Calculated properties

Tl2PaI2Cl4 [C2/m] | r2SCAN+rVV10 | magnitude of the Pa spin magnetic moment with spin-orbit coupling 0.85 Bohr magnetons | total spin moment (SOC included) 0.93 μB per formula unit
NpSe2I2 [C2/m, No. 12] | r2SCAN+rVV10 | magnitude of the Np spin magnetic moment with spin-orbit coupling 3.00 Bohr magnetons
RbBaUSe4 [I4mm] | r2SCAN+rVV10 | magnitude of the U spin magnetic moment with spin-orbit coupling 1.17 Bohr magnetons
U4P3Se [Pmmm] | r²SCAN | magnitude of the U spin magnetic moment with spin-orbit coupling 2.07 Bohr magnetons
Tl2Fe(SeO3)2 [C2/m, No. 12] | r2SCAN+U+rVV10 | magnitude of the Fe spin magnetic moment with spin-orbit coupling 3.52 Bohr magnetons
Sr2TaMoO6 [Fm-3m, No. 225] | r2SCAN+U | magnitude of the Mo spin magnetic moment with spin-orbit coupling 1.60 Bohr magnetons
TlFeCr2O8 [C2/m, No. 12] | r2SCAN+U | magnitude of the Fe spin magnetic moment with spin-orbit coupling 3.98 Bohr magnetons
Li2UF6 [P-31m, No. 162] | r2SCAN+U | magnitude of the U spin magnetic moment with spin-orbit coupling 1.59 Bohr magnetons | total spin moment (SOC included) 1.91 μB per formula unit
Al3Np(BO3)4 [C2, No. 5] | r²SCAN | magnitude of the Np spin magnetic moment with spin-orbit coupling 3.31 Bohr magnetons | total spin moment (SOC included) 3.88 μB per formula unit
BiAlOsO6 [P312, No. 149] | r²SCAN | magnitude of the Os spin magnetic moment with spin-orbit coupling 0.76 Bohr magnetons
UIr2Ge2 [P4/nmm, No. 129] | r²SCAN | magnitude of the U spin magnetic moment with spin-orbit coupling 2.12 Bohr magnetons
KHg2RuCl8 [P-1, No. 2] | r2SCAN+rVV10 | magnitude of the Ru spin magnetic moment with spin-orbit coupling 0.72 Bohr magnetons